DFT results

Within HISS, defect complex of an oxygen vacancy and an added sulfur atom near the a-HfO2/a-In2O3 heterointerface (1.0 Å into the amorphous HfO2 from interface 1) (remark: one site in one model; not checked against measurements) is found to have a binding energy (positive if bound) relative to a free S atom (charge +1 before and after) of 3.23 eV and a binding energy (positive if bound) relative to a free S atom (charge 0 before and after) of 5.72 eV.

Within DFT-r2SCAN, defect complex of an oxygen vacancy and an added sulfur atom near the a-Al2O3/a-InGaZnO4 heterointerface (6.4 Å into the amorphous InGaZnO4 from interface 1) (remark: one site in one model; not checked against measurements) is found to have a binding energy (positive if bound) relative to a free S atom (charge 0 before and after) of 3.45 eV.

an O vacancy with added S near the interface of amorphous SiO2 on amorphous InGaZnO4 (model 2) (2.3 Å into the amorphous InGaZnO4 from interface 1) was studied in DFT-r2SCAN (remark: one site in one model; the defect moves or rebonds away from this site; an unsure charge correction; a lower structure may be missing; not checked against measurements), where its binding energy (positive if bound) relative to a free S atom (Fermi level at mid-gap of amorphous InGaZnO4) equals 1.67 eV and its binding energy (positive if bound) relative to a free S atom (Fermi level at the CBM of amorphous InGaZnO4) equals 3.18 eV.

Within HISS, defect complex of an oxygen vacancy and an added sulfur atom near the a-HfO2/a-InGa3Zn2O8 heterointerface (0.2 Å into the amorphous HfO2 from interface 1) (remark: one site in one model; includes a wider rearrangement of the stack; not checked against measurements) is found to have a binding energy (positive if bound) relative to a free S atom (charge 0 before and after) of 4.46 eV.

an O vacancy with added S near the interface of amorphous Al2O3 on amorphous InGaZn4O7 (0.2 Å into the amorphous Al2O3 from interface 1) was studied in HISS (remark: one site in one model; not checked against measurements), where its binding energy (positive if bound) relative to a free S atom (charge 0 before and after) equals 4.93 eV and its binding energy (positive if bound) relative to a free S atom (Fermi level at the CBM of amorphous InGaZn4O7) equals 4.93 eV.

a Si dangling bond (backed by one Ge, one O and one Si) with added S near the interface of HfO2/SiO2 on Si0.75Ge0.25(001) strained to Si (0.6 Å into the Si0.75Ge0.25 from interface 1, the upper (001) face of Si0.75Ge0.25 against SiO2) was studied in HISS (remark: one site in one model; the site was built around H, so may be tight; a lower structure may be missing; the passivant also bonds to other atoms; the defect moves or rebonds away from this site; not checked against measurements), where its binding energy (positive if bound) relative to a free S atom (charge +1 before and after) equals 3.50 eV and its binding energy (positive if bound) relative to a free S atom (Fermi level at the VBM of Si0.75Ge0.25) equals 3.50 eV.

Within DFT-HSE06, defect complex of an oxygen vacancy and an added sulfur atom near the a-HfO2/a-InGaZnO4 heterointerface (0.8 Å into the amorphous InGaZnO4 from interface 1) (remark: one site in one model; a nearby site is lower; a lower state of another sort isn't counted; includes a wider rearrangement of the stack; a lower structure may be missing; not checked against measurements) is found to have a binding energy (positive if bound) relative to a free S atom (charge +2 before and after) of 2.50 eV and a binding energy (positive if bound) relative to a free S atom (Fermi level at the CBM of amorphous InGaZnO4) of 2.55 eV.